Calculated properties

Formula; System; Theory; Bond length from Nb to oxo [Å]; Bond length from Nb to hydroxide [Å]; Shortest bond length from Nb to water [Å]; Longest bond length from Nb to water [Å]
[NbO(OH)2(H2O)3]⁺ dissolved in water; distorted octahedral, singlet; B3LYP-D4/C-PCM with no outer waters; 1.722; 1.919; 2.240; 2.356